{"compound": "LaYAgAl", "space_group": "F-43m", "system": "(110) surface, 5.2 Å film", "method": "r2SCAN meta-GGA", "calculated energy band gap [eV]": 0.00}
{"compound": "AlGa2N2P", "space_group": "Imm2", "system": "(100) surface plane, 5.1 Å thick film", "method": "r2SCAN meta-GGA", "calculated energy band gap [eV]": 1.65}
{"compound": "RhCa8", "space_group": "Fm-3m", "system": "(111) surface plane, 6.4 Å thick film", "method": "MGGAC", "calculated energy band gap [eV]": 0.00}
{"compound": "La5IrGa2", "space_group": "Pbam", "system": "(100) surface, 19.8 Å film", "method": "HSE12s", "calculated energy band gap [eV]": 0.00}
{"compound": "VCoNi2Si5", "space_group": "Imm2", "system": "(010) surface, 7.6 Å film", "method": "DFT (PBEsol)", "calculated energy band gap [eV]": 0.00}
{"compound": "Ga2InBAs4", "space_group": "Cm", "system": "(010) surface plane, 7.8 Å thick film", "method": "HSE06 hybrid DFT", "calculated energy band gap [eV]": 1.46}
{"compound": "Nb5Mo", "space_group": "P4/mmm", "system": "(110) surface, 6.9 Å film", "method": "SOGGA", "calculated energy band gap [eV]": 0.00}
{"compound": "Al6P2As3Sb", "space_group": "Pmm2", "method": "SCAN+rVV10", "calculated energy band gap [eV]": 0.83}